DFT results

Calculations on FeGa2Si [P6_3/mmc, #194] ((0001)-plane biaxial strain: -3.6%) with PET-OMat-S (machine-learned potential) yield a lowest ω_opt(Γ) (< 0 if imaginary) of 102.4 1/cm.

Calculations on NiAs-type IrSn ((11-20) in-plane biaxial strain of +1.5%, no out-of-plane cell relaxation) with DFT (r2SCAN) yield a lowest ω_opt(Γ) (< 0 if imaginary) of 92.94 1/cm.

With HISS+SOC, we obtain for Al2ZnGeO6 [R3, #146] a lowest ω_opt(Γ) (< 0 if imaginary) of 142.3 1/cm.

With DFT (PBEsol), we obtain for AgCd2GaTe4 [I-42m, #121] ((001)-plane biaxial strain: +1%) a lowest ω_opt(Γ) (< 0 if imaginary) of 32.62 1/cm.

Calculations on BeZn3Te4 [P-43m, #215] ((111) in-plane biaxial strain of +1.5%, no out-of-plane cell relaxation) with PBEsol+D3(BJ) yield a lowest ω_opt(Γ) (< 0 if imaginary) of 54.88 1/cm, a mean electronic dielectric constant ε∞ of 8.618, a mean long-wavelength refractive index of 2.936 and a birefringence (ne − no) of -0.019.

Calculations on TiVMo2N2 [Imm2, #44] with DFT (PBEsol) yield a lowest ω_opt(Γ) (< 0 if imaginary) of 171.4 1/cm, an electron-phonon coupling strength λ of 0.501 and a mean free path of electrons at 300 K of 3.790 nm.

Calculations on MgZn4SeTe4 [R3m, #160] with DFT (r2SCAN) yield a lowest ω_opt(Γ) (< 0 if imaginary) of 27.95 1/cm.

Calculations on RhCoPd2As2 [P-4m2] with DFT (PBEsol) yield a lowest ω_opt(Γ) (< 0 if imaginary) of 67.80 1/cm.